A surface Rh atom (bonded to 9 Rh, and to Br of the adsorbate; level with the adsorbate-free surface's top heavy atom; one of 4 alike) beside intact adsorbed TiBr4 on bare Rh(111) (coverage 1.01 per nm²) was studied in PBEsol ΔSCF on r2SCAN+rVV10 geometries (remark: its lab check passed, but had no case like this; partly dissociated, with a bond stretched by over 18%), where its Rh 3d5/2 core-level binding energy (CLBE, Fermi-level reference, aligned to one measured peak) equals 306.85 eV and its XPS chemical shift of Rh 3d5/2 from the substrate component equals -0.37 eV.